monoclinic Al1 Ga1 In2 P4 in #7, neutral P-site vacancy (next to 1 Ga and 3 In), supercell of 32 atoms by r2SCAN meta-GGA → mean outward displacement of first-shell atoms from the defect site -0.259 angstrom, largest host-atom relaxation distance 0.431 angstrom